Computed values

Within B2GP-PLYP-D3(BJ)//ωB97X-D3(BJ), the TeO + F⁺ + 2e⁻ channel in the electron ionization of gas-phase TeOF (remark: not checked against measurements) is found to have a 0 K thermochemical threshold energy of 20.93 eV.

the gas-phase dissociative ionization e⁻ + CuCl(py) → CuCl + pyridine⁺ + 2 e⁻ (py: pyridine) was studied in ωB97M-V//ωB97X-D3(BJ) (remark: not checked against measurements), where its 0 K thermochemical threshold energy equals 10.96 eV.

Within ωB97M-V//ωB97X-D3(BJ), dissociative attachment of a free electron to an isolated PS molecule to form P⁻ and S (remark: not checked against measurements) is found to have a 0 K thermochemical threshold energy of 3.83 eV.

Within CCSD(T)//ωB97X-D3(BJ), the gas-phase dissociative electron attachment e⁻ + AsH2(NEtMe) → AsH2 + NEtMe⁻ (remark: not checked against measurements) is found to have a 0 K thermochemical threshold energy of 1.64 eV.

Within B2GP-PLYP-D3(BJ)//ωB97X-D3(BJ), the OsOF2 + F⁺ + 2e⁻ channel in the electron ionization of gas-phase OsOF3 (remark: not checked against measurements) is found to have a 0 K thermochemical threshold energy of 20.87 eV.

Within CCSD(T)//ωB97X-D3(BJ), dissociative electron capture by gaseous BH(OH2) to give B(OH2) + H⁻ (remark: not checked against measurements; a structure keeps a stray imaginary mode; the neutral has a lower form) is found to have a 0 K thermochemical threshold energy of 2.85 eV.

the gas-phase reaction e + CuCl(OH2) → H2O⁺ + CuCl + 2e was studied in r²SCAN-D4//ωB97X-D3(BJ) (remark: not checked against measurements), where its 0 K thermochemical threshold energy equals 13.70 eV.

the gas-phase dissociative electron attachment e⁻ + GeMe2(NMe2) → GeMe(NMe2)⁻ + CH3 was studied in ωB97M-V//ωB97X-D3(BJ) (remark: not checked against measurements), where its 0 K thermochemical threshold energy equals 1.39 eV.